DFT results

bare Cu(100), reaction Ru(tmm)(CO)3 → Ru(tmm)(CO)2* + CO* (Ru(tmm)(CO)3 = tricarbonyl(trimethylenemethane)ruthenium) at a full inhibitor layer of (dimethylamino)trimethylsilane (bound by SiMe3(NMe2) → SiC5H14N* + ½ H2; 2.0 per nm²), less one molecule per cell,, 1.01 nm² cell, gas at 10 Pa by transition-state theory on r2SCAN+rVV10 (remark: not checked against measurements; with estimated vibrations) => Arrhenius activation energy referenced to the adsorbed state at 250 °C 0.35 eV, log10 A (s⁻¹), reaction from the adsorbed state, 250 °C 13.1, decadic logarithm of the rate coefficient in s⁻¹ for reaction out of the adsorbed state at 250 °C 9.7, decadic logarithm of the reverse reaction rate constant, k in s⁻¹, at 250 °C 5.4, log10 of forward reaction events per site per second at 250 °C, disregarding the reverse reaction 4.2
bare TiN(100), reaction C5HF6O2* + H2 → Hhfac + H* at a full inhibitor layer of hexafluoroacetylacetone (enol) (bound by Hhfac → C5HO2F6* + ½ H2; 2.8 per nm²), 1.78 nm² cell, gas at 10 Pa by transition-state theory on optB88-vdW//r2SCAN+rVV10 (remark: r2SCAN+rVV10 missed its lab check on layers' densities and losses; a higher saddle may lie on the way; an unconfirmed saddle; an upper limit; its electronic state is in doubt) => Arrhenius activation energy referenced to the adsorbed state at 250 °C 1.65 eV, decadic logarithm of the rate coefficient in s⁻¹ for reaction out of the adsorbed state at 250 °C -3.8, base-10 logarithm of the reactive sticking coefficient, 250 °C -22.8
amorphous HfO2 with 6.7 OH per nm², reaction O-H* + GaCl3 → O-GaCl2* + HCl at a full inhibitor layer of (dimethylamino)trimethylsilane (bound by SiMe3(NMe2) + H* → SiC3H9* + C2H7N; 2.5 per nm²), 1.19 nm² cell, gas at 10 Pa by transition-state theory on rev-vdW-DF2//r2SCAN+rVV10 (remark: not checked against measurements; from a constrained structure, not a true saddle; one patch of a glass that a learned potential made; the top may be a constrained point on the way into the layer; with estimated vibrations) => Arrhenius activation energy referenced to the adsorbed state at 250 °C 1.42 eV, decadic logarithm of the rate coefficient in s⁻¹ for reaction out of the adsorbed state at 250 °C -0.6, base-10 logarithm of the reactive sticking coefficient, 250 °C -4.5
clean W(110), reaction [C6H5N]H* + Hf(NEtMe)4 → [C6H5N]Hf(NEtMe)3* + HNEtMe (Hf(NEtMe)4 = tetrakis(ethylmethylamido)hafnium) at a full inhibitor layer of aniline (bound by aniline → C6H6N* + ½ H2; 2.7 per nm²), surface cell area 1.48 nm², p = 10 Pa by transition-state theory on rev-vdW-DF2//r2SCAN+rVV10 (remark: not checked against measurements; with estimated vibrations) => Arrhenius activation energy referenced to the adsorbed state at 250 °C 0.64 eV, decadic logarithm of the rate coefficient in s⁻¹ for reaction out of the adsorbed state at 250 °C 3.2, decadic logarithm of the reverse reaction rate constant, k in s⁻¹, at 250 °C 12.1, base-10 logarithm of the reactive sticking coefficient, 250 °C -9.9
amorphous SiO2 with 4.1 OH per 100 Å² of surface, reaction Mo(CO)6 → Mo(CO)5* + CO at a full inhibitor layer of (dimethylamino)dimethyl(octyl)silane (bound by SiMe2(nOct)(NMe2) + H* → SiC10H23* + C2H7N; 2.8 per nm²), less one molecule per cell,, surface cell area 1.45 nm², p = 10 Pa by transition-state theory on rev-vdW-DF2//r2SCAN+rVV10 (remark: not checked against measurements; one patch of a glass that a learned potential made; the reference layer relaxed to a lower form; the slab has a lower form; with estimated vibrations) => Arrhenius activation energy referenced to the adsorbed state at 250 °C 1.58 eV, decadic logarithm of the rate coefficient in s⁻¹ for reaction out of the adsorbed state at 250 °C -3.3, decadic logarithm of the reverse reaction rate constant, k in s⁻¹, at 250 °C 5.8, base-10 logarithm of the reactive sticking coefficient, 250 °C -16.3
Ru(0001) + (2×2)-O_hcp at θ = 1/4, reaction Ru(tmm)(CO)3 → C7H5O3Ru* + H* (by C-H scission, on the surface's metal atoms; Ru(tmm)(CO)3 = tricarbonyl(trimethylenemethane)ruthenium) at a full inhibitor layer of (dimethylamino)trimethylsilane (bound by SiMe3(NMe2) → SiC3H9* + C2H6N*; 1.1 per nm²), surface cell area 1.76 nm², p = 10 Pa by transition-state theory on rev-vdW-DF2//r2SCAN+rVV10 (remark: not checked against measurements; the inhibitors move aside, over an unknown barrier; with estimated vibrations) => Arrhenius activation energy referenced to the adsorbed state at 250 °C 0.54 eV, decadic logarithm of the rate coefficient in s⁻¹ for reaction out of the adsorbed state at 250 °C 8.9, base-10 logarithm of the reactive sticking coefficient, 250 °C 0.0